According to r²SCAN, Ta$_{2}$TiSc$_{3}$ (P4mm, No. 99) has an rms group velocity of electrons at the Fermi energy of 2.57 10⁵ m/s, an a-axis plasma frequency of 3.63 eV, a Drude plasma frequency for E ∥ b of 3.63 eV and a plasma frequency along the c axis of 1.06 eV.
According to r²SCAN, Ti4N3 (R-3m) has an rms group velocity of electrons at the Fermi energy of 3.26 10⁵ m/s, an a-axis plasma frequency of 3.29 eV, a Drude plasma frequency for E ∥ b of 3.29 eV and a plasma frequency along the c axis of 3.96 eV.
At the r²SCAN level, InBiRbF$_{6}$ (F$\bar{4}$3m, No. 216) shows an rms group velocity of electrons at the Fermi energy of 3.97 10⁵ m/s, an a-axis plasma frequency of 2.41 eV, a Drude plasma frequency for E ∥ b of 2.41 eV and a plasma frequency along the c axis of 2.41 eV.
According to r²SCAN, KTa2RuTe3 (Pm) has an rms group velocity of electrons at the Fermi energy of 2.32 10⁵ m/s, an a-axis plasma frequency of 0.66 eV, a Drude plasma frequency for E ∥ b of 2.65 eV, a plasma frequency along the c axis of 0.42 eV and a r2SCAN plasma frequency anisotropy ω$_{p}$,max/ω$_{p}$,mid of 4.0.
At the r²SCAN level, In$_{2}$CdBiO$_{6}$ (R3, No. 146) shows an rms group velocity of electrons at the Fermi energy of 1.84 10⁵ m/s, an a-axis plasma frequency of 1.35 eV, a Drude plasma frequency for E ∥ b of 1.35 eV and a plasma frequency along the c axis of 1.40 eV.
According to r²SCAN, ordered AuCd$_{0.75}$Zn$_{0.25}$ (Pmma, No. 51) has an rms group velocity of electrons at the Fermi energy of 13.32 10⁵ m/s, an a-axis plasma frequency of 8.47 eV, a Drude plasma frequency for E ∥ b of 8.20 eV and a plasma frequency along the c axis of 7.36 eV.
At the r²SCAN level, SnTa2Se4 (R-3m) shows an rms group velocity of electrons at the Fermi energy of 4.37 10⁵ m/s, an a-axis plasma frequency of 3.99 eV, a Drude plasma frequency for E ∥ b of 3.99 eV and a plasma frequency along the c axis of 2.42 eV.
According to r²SCAN, Ag3Zn3In (I4mm) has an rms group velocity of electrons at the Fermi energy of 12.69 10⁵ m/s.
At the r²SCAN level, TiCoTe (F$\bar{4}$3m, No. 216) shows an rms group velocity of electrons at the Fermi energy of 2.16 10⁵ m/s, an a-axis plasma frequency of 2.84 eV, a Drude plasma frequency for E ∥ b of 2.84 eV and a plasma frequency along the c axis of 2.84 eV.
According to r²SCAN, OsPaGe (Pnma, No. 62) has an rms group velocity of electrons at the Fermi energy of 2.12 10⁵ m/s.
At the r²SCAN level, OsW (Pmma, No. 51) shows an rms group velocity of electrons at the Fermi energy of 4.86 10⁵ m/s, an a-axis plasma frequency of 6.73 eV, a Drude plasma frequency for E ∥ b of 6.30 eV and a plasma frequency along the c axis of 6.03 eV.
At the r²SCAN level, Hf$_{3}$ScN$_{4}$ (Pm$\bar{3}$m, No. 221) shows an rms group velocity of electrons at the Fermi energy of 10.65 10⁵ m/s, an a-axis plasma frequency of 8.02 eV, a Drude plasma frequency for E ∥ b of 8.02 eV and a plasma frequency along the c axis of 8.02 eV.
At the r²SCAN level, TiCl$_{2}$ (P$\bar{3}$m1, No. 164) shows an rms group velocity of electrons at the Fermi energy of 3.57 10⁵ m/s, an a-axis plasma frequency of 4.32 eV, a Drude plasma frequency for E ∥ b of 4.32 eV and a plasma frequency along the c axis of 0.87 eV.